Calculated properties

According to GGA-PBEsol, TaPd2Al in P4/mmm has a bulk modulus K of 201 GPa.
According to PET-MAD-S 1.6 (machine-learned potential), monoclinic SnSi4Ge2C3 in Cm has a bulk modulus K of 130 GPa.
At the GGA-PBEsol level, tetragonal K2AgAuH6 in I4/mmm shows a bulk modulus K of 21 GPa.
At the GGA-PBEsol level, tetragonal Ta2TiVN4 in P4mm shows a bulk modulus K of 322 GPa.
According to GGA-PBEsol, hexagonal Ga5Si in P-62m has a bulk modulus K of 65 GPa.
At the GGA-PBEsol level, tetragonal KNaZn2P2 in P4mm shows a bulk modulus K of 33 GPa.
At the r²SCAN level, cubic IrGa2 in Fm-3m shows a bulk modulus K of 154 GPa.
At the GGA-PBEsol level, tetragonal Ti2HfZn in I4/mmm shows a bulk modulus K of 115 GPa.
According to PET-MAD-S 1.6 (machine-learned potential), tetragonal gallium orthovanadate in I4_1/a has a bulk modulus K of 50 GPa.
At the MACE-MPA-0 (machine-learned potential) level, monoclinic RbCuSeTe2 in C2/c (remark: doubtful: the cell is unstable against strain in DFT) shows a bulk modulus K of 28 GPa.
According to PET-MAD-S 1.6 (machine-learned potential), tetragonal Hf2ZrRh in P4/mmm has a bulk modulus K of 105 GPa.
According to PET-OMat-S (machine-learned potential), trigonal C4VMo7 in P3m1 has a bulk modulus K of 246 GPa.
At the PET-OMAD-S (machine-learned potential) level, monoclinic Ta8Zr3Nb in C2/m shows a bulk modulus K of 135 GPa.
According to PET-OMAD-S (machine-learned potential), tetragonal CaIn2Se4 in I422 has a bulk modulus K of 34 GPa.
According to DFT-LDA, tetragonal Mg3SeTe2 in I-4m2 has a bulk modulus K of 44 GPa.
According to EAM (force field), orthorhombic Ag4Al in Immm has a bulk modulus K of 97 GPa.
At the SevenNet-l3i5 (machine-learned potential) level, trigonal Ca2AuZn6 in P-3m1 shows a bulk modulus K of 58 GPa.
At the GGA-PBEsol level, Gd3InO in P-4m2 shows a bulk modulus K of 84 GPa.
At the GGA-PBEsol level, tetragonal MgAg2SiS4 in P-42m shows a bulk modulus K of 67 GPa.
At the SevenNet-l3i5 (machine-learned potential) level, rhombohedral Mg2RuGa3 in R-3m shows a bulk modulus K of 99 GPa.
At the EAM (force field) level, cubic PtPd6Ag in Fm-3m shows a bulk modulus K of 186 GPa.
According to GGA-PBEsol, orthorhombic CsRb3TeSe in I2_12_12_1 has a bulk modulus K of 13 GPa.
According to PET-OMat-S (machine-learned potential), tetragonal Na2ZnSnSe4 in I-42m has a bulk modulus K of 30 GPa.
At the GGA-PBEsol level, triclinic Ba2CaB2Se4S2 in P-1 shows a bulk modulus K of 39 GPa.
According to GGA-PBEsol, orthorhombic Y2Ni4Si2AsP in Amm2 has a bulk modulus K of 150 GPa.
At the GGA-PBEsol level, ZrHf2CuN in P4/mmm shows a bulk modulus K of 167 GPa.
According to SevenNet-0 (machine-learned potential), tetragonal IrRh2Zn in I4/mmm (remark: doubtful: it relaxed to a cell whose proportions differ from the given one's by over 8%) has a bulk modulus K of 233 GPa.
According to MACE-MPA-0 (machine-learned potential), orthorhombic Na2H4O2BrI in Pmm2 has a bulk modulus K of 19 GPa.
According to PET-OMat-S+D3(BJ) (machine-learned potential), monoclinic Al3Ga5P3As4Sb in Pm has a bulk modulus K of 70 GPa.
According to SevenNet-l3i5 (machine-learned potential), Mg4RhAu in P4/mmm (remark: doubtful: it relaxed to a cell whose proportions differ from the given one's by over 8%) has a bulk modulus K of 73 GPa.
At the GGA-PBEsol level, monoclinic LaY2Cu3O6 in C2/m shows a bulk modulus K of 121 GPa.
At the HSE level, tetragonal Sc2RuPt in P4/mmm shows a bulk modulus K of 157 GPa.